(0 1 0)-oriented SrAs2S4 surface in P1 | r2SCAN | γ_surf 0.26 J m-2